First-principles data

formula; system; theory; remark; result
Al(N(CH3)2)2(acac) adsorbed on Al/Co-terminated CoAl(110); acac: acetylacetonate; r2SCAN+rVV10//rev-vdW-DF2; "the same calculation in rev-vdW-DF2 missed its lab check; the slab's lower magnetic state isn't used"; "binding energy to the surface (negative if bound) -2.99 eV; energy of formation from Al(s), CH4(g), H2O(g), NH3(g) and H2(g) 4.91 eV"
Si-N bond-breaking reaction of the SiON model cluster Si(OSiH3)2(NH2)-NHSiH3 by acid hydrolysis with H3O⁺ as the aqueous etchant; 3 extra explicit H2O, [etchant] = 1 M, associative pathway; PBE0-D3(BJ)/SMD//B3LYP-D4; "this method missed its lab check; in ωB97M-V/SMD it lies below a neighboring minimum, so is no barrier from that side"; TS2 free energy referenced to the free reactants (H-transfer step, T = 25 °C) 7.1 kJ/mol
uncovered (111) face of copper; "C atom (bonded to 3 H and C; one of 2 alike) of intact adsorbed acetone, surface concentration Γ = 1.14 nm⁻²"; r2SCAN ΔSCF on r2SCAN+rVV10 geometries; -; C 1s binding energy (referenced to the Fermi level, calibrated to one measured line) 285.25 eV
polar o-ZrO2 co-doped on the cation sublattice with Y (12.5%) and Nb (12.5%); mechanically free, single SQS configuration Zr24Y4Nb4O64, uniform polarization flip, spacer layers turn polar and polar layers turn into spacers; DFT (PBEsol); "the same calculation in r2SCAN+rVV10 missed its lab check; real films switch at far lower fields"; "intrinsic Ec from the steepest slope of the path (forward) 6.4 MV/cm; backward intrinsic coercive field (maximum-slope estimate from the switching path) 9.1 MV/cm"
RP-type layered perovskite Ba2HfO4; (001) layer, +2% equibiaxial strain, P42/ncm monodomain, Ruddlesden-Popper aristotype axes a ≤ b, constant-strain conditions at 0 K; DFT (PBEsol); "not checked against measurements; functionals give different space groups"; "ΔD/(ε0 ΔE) normal to the film between E = ±1 MV/cm 17.9; field-induced polarization perpendicular to the film at 1 MV/cm 1.49 μC/cm2; stored energy density U (E = 1 MV/cm, out of plane) 0.75 J/cm³"
4H-SiC; vacancy–F defect pair (V_C–F_C), 4H polytype, charge +3, on the C site with 4 Si at 1.89 Å and the C site with 4 Si at 1.88 to 1.90 Å, atom: C with 4 Si at 1.84 to 1.92 Å, 3.0 Å from the defect; r2SCAN meta-GGA; the vacancy's electrons may be shared out unevenly; "C Bader charge q (ground state) -2.73 e; change in C Bader charge relative to the perfect crystal 0.00 e"
amorphous InGaZnO_x (In/Ga/Zn molar ratio 2/2/1); "O atom (bonded to 1 In, 1 Ga and 1 Zn; 3.48 Å from the defect) at interstitial H (charge -1; as a hydroxyl; nearest metals Zn at 2.5 Å, Ga at 2.5 Å, In at 2.8 Å, Zn at 2.8 Å and In at 3.0 Å)"; LAK on r2SCAN geometries; "such values missed their lab check; a learned potential made the glass; metals trap two of the electrons, and in HSE06 such forms are almost never as stable as charge +1"; ¹⁷O quadrupolar coupling constant C_Q 5.07 MHz
cleavage of the Ge–O bond by HBr in water for the Ge(OH)3-OSiH3 cluster model of oxidized SiGe; explicit solvation by 3 extra waters, 1 molar etchant in preassociated form, associative channel; ωB97M-V/C-PCM//B3LYP-D4; this method missed its lab check; "free energy of the pre-reaction complex with respect to the isolated reactants at 25 °C 19.5 kJ/mol; G_rel of the intermediate (adduct, 25 °C, separated reactants as reference) 39.0 kJ/mol; G_rel(TS2) at 25 °C (Ge–O bond rupture, isolated reactants = 0) 38.0 kJ/mol; G(product complex) − G(separated reactants) at 25 °C 25.1 kJ/mol"
the gas-phase oxidative addition RhCp + HCl → RhHCpCl; -; ωB97X-D3(BJ); -; "Hirshfeld partial charge on the Rh atom of the first reactant 0.23 e; Cl–H bond length (reacting bond, second reactant) 1.28 angstrom; Mayer bond order of the second reactant's reacting chlorine–hydrogen bond 0.99; q_Hirshfeld(Cl) in reactant 2 -0.13 e"
complex of AlF2I with AlFI2 formed when AlF3 and AlI3 exchange ligands in the gas phase; spin-zero state; r2SCAN-D4//ωB97X-D3(BJ); not checked against measurements; relative enthalpy at 298 K (vs. separated reactants) -184.5 kJ/mol
reaction SiCl* + H* → HCl* + Si* on Si-terminated hexagonal MoSi2(10-11); -; rev-vdW-DF2; -; "Si-Cl separation at the saddle point for the dissociating bond 2.82 angstrom; chlorine-hydrogen distance in the activated complex (bond being formed) 1.39 angstrom; absolute value of the transition-state imaginary frequency, frozen slab 64 cm^-1; q_Bader(ads) at the TS -0.02 e; ZPE correction to the forward barrier -0.04 eV"
amorphous Si3N4 surface with 4.3 NH2 nm⁻² and 4.3 NH nm⁻²; "reaction Mo(CO)6 → Mo(CO)5* + CO at a full inhibitor layer of acetylacetone (enol) (bound by Hacac + NH2* → C5H7O2* + NH3; 3.4 per nm²), supercell area 1.16 nm², p_gas = 10 Pa"; transition-state theory on optB88-vdW//r2SCAN+rVV10; "not checked against measurements; from a constrained structure, not a true saddle; its edge-sharing tetrahedra may be unusually reactive; one patch of a glass that a learned potential made; the final products' energy is unknown; the slab has a lower form; with estimated vibrations"; "log10 of net reaction events per site per second at 150 °C, disregarding competing reactions -66.9; log10 of net reaction events per site per second at 250 °C, disregarding competing reactions -54.1; log10 of net reaction events per site per second at 350 °C, disregarding competing reactions -45.5"